compound; space group; system; functional; remark; result
the reaction AlF* → Al* + F* on Ru(0001); -; -; rev-vdW-DF2; this method puts whole depositions too far uphill; reaction energy relative to isolated adsorbed species, without coadsorbate interactions 1.63 eV
an isolated pair of neutral Cs and Pt atoms; -; lowest electronic state found, relative to the separate atoms; scalar-relativistic r2SCAN; not checked against measurements; "V(r = 0.4 Å) 8996.8 eV; V(r = 0.45 Å) 6282.3 eV; V(r = 0.5 Å) 4543.2 eV; V(r = 0.6 Å) 2533.8 eV; V(r = 0.7 Å) 1463.0 eV; V(r = 0.8 Å) 879.7 eV"
a-HfO2 with a surface OH coverage of 6.7 per nm²; -; "reaction O-H* + HfCp(NMe2)3 → O-Hf(C5H5)(NMe2)2* + HNMe2 (HfCp(NMe2)3 = (cyclopentadienyl)tris(dimethylamido)hafnium) at a full inhibitor layer of aniline (bound by aniline + OH* → C6H6N* + H2O; 4.2 per nm²), A = 1.19 nm², P = 10 Pa"; transition-state theory on ωB97M-V//r2SCAN+rVV10; "not checked against measurements; a spectator ligand has slipped on or left its metal; a surface atom is drawn up, over an unknown barrier; an unconfirmed saddle; one patch of a glass that a learned potential made; with estimated vibrations"; log10(k_rev/s⁻¹) at 250 °C 8.5
gas-phase reaction P(OtBu)3 → P(OH)(OtBu)2 + Me2C=CH2; -; -; PBE0-D3(BJ); -; "absolute value of the TS imaginary frequency 1272 cm⁻¹; length of the C-H bond being cleaved at the first-order saddle point 1.236 Å; length of the O-C bond being cleaved at the first-order saddle point 2.293 Å; d(O-H) of the forming bond in the transition state 1.461 Å"
layered hexagonal (held flat) AlN with Ca on 18.8% of the cation sites and compensating vacancies on 6.25% of the N sites; -; stress-free, one quasi-random Al39Ca9N45 cell; PBEsol; not checked against measurements; "a-axis lattice constant 3.393 Å; c-axis length 4.370 Å"
one Ga atom on free-standing monolayer 1H-WSe2 with two Se vacancies, one in each face and as close as they can be; -; where it lands, in a periodic sheet of 79 atoms; HSE06+rVV10 on r2SCAN+rVV10 geometries; -; "HOMO level, with the atom-side vacuum level as zero -4.95 eV; energy of the lowest unoccupied state referenced to the atom-side vacuum level -4.15 eV"
cleavage of the Si-Si bond in the Si model cluster Si(SiH3)2(OH)-SiH3 by HO2⁻ in aqueous solution with retention of the anion's O-O bond; -; 3 extra explicit H2O, [etchant] = 1 M, associative pathway; r2SCAN-D4/SMD//B3LYP-D4; this method missed its lab check; "Gibbs free energy of the reactant complex relative to the separated reactants at 25 °C -21.2 kJ/mol; free energy of the Si–O bond-forming transition state TS1 relative to the isolated reactants at 25 °C 17.5 kJ/mol; G_rel of the 1st intermediate (adduct, T = 25 °C, referenced to separated reactants) -0.7 kJ/mol; ΔG‡ of TS2 (Si–Si scission, 25 °C) measured from the separated reactants 36.1 kJ/mol; relative Gibbs energy ΔG of INT2 (bond cleaved, incoming group bound to the central atom, 25 °C, separated reactants as zero) 16.4 kJ/mol; ΔG(TS3, H transfer) vs. separated reactants at 25 °C 10.0 kJ/mol"
amorphous SiO2 with 4.1 OH per nm²; -; reaction O-H* + SiMe3(NEt2) → O-SiMe2(NEt2)* + CH4 (first ligand exchange), 1.45 nm² cell; ωB97M-V//r2SCAN+rVV10; "r2SCAN+rVV10 missed its lab check on barriers; one patch of a glass that a learned potential made"; "activation energy from the adsorbed state 1.64 eV; saddle-point energy relative to the separated reactants 0.59 eV; reverse activation barrier measured from the adsorbed final state 2.59 eV; max(Ej − Ei) over all states i and later states j of the reaction path, including the desorbed state 1.64 eV"
Ni on free-standing pristine 1L 1H-MoS2 under +2% biaxial strain (tensile); -; -; HSE06+rVV10 on r2SCAN+rVV10 geometries; not checked against measurements; through-sheet diffusion barrier from where the atom lands 2.59 eV
two-atom system of uncharged Ar and Os in free space; -; most stable electronic state found, E = 0 for the dissociated atoms; scalar-relativistic ωB97M-V; "not checked against measurements; lacks spin-orbit coupling, which matters here"; "V(r = 2.8 Å) 0.299 eV; V(r = 3 Å) 0.161 eV; V(r = 3.25 Å) 0.061 eV"
Ni2Si; Pnma; suspended (010)-oriented film, 0.18 nm in thickness,, number of atomic layers N = 1; PBEsol on rescaled r2SCAN geometries; -; "max. site magnetic moment 0.42 Bohr magnetons; min. on-site moment μ_min (negative if antiparallel to μ_max) -0.01 Bohr magnetons; signed sum of atomic magnetic moments in the 6-atom cell 0.86 Bohr magnetons"
gaseous CuHCl; -; name: chlorohydridocopper; ωB97X-D3(BJ); -; ZPE 0.179 eV